Formula & Symmetry & Method & Result \\
\hline
PtPd₂I₆ & C2/m, monoclinic & r2SCAN+rVV10 & nearest neighbours (Pt–I) 2.62 Å; nearest neighbours (Pd–I) 2.63 Å \\
PtSbSe₄ & C2/m, monoclinic & r2SCAN+rVV10 & nearest neighbours (Pt–Se) 2.52 Å; nearest neighbours (Sb–Se) 2.76 Å \\
SiSe & C2, monoclinic & r2SCAN+rVV10 & nearest neighbours (Si–Se) 2.31 Å \\
CeAg₂NaCl₈ & P2/m, monoclinic & r2SCAN+rVV10 & nearest neighbours (Ag–Cl) 2.51 Å; nearest neighbours (Ce–Cl) 2.60 Å; nearest neighbours (Na–Cl) 2.71 Å \\